Simulation summary

r2SCAN+rVV10 predicts that Ag3CuSi2Te6 [P1] has a density ρ of 5.82 g/cm^3 and a signed distance to the hull of all other phases (positive above) of 30 meV per atom.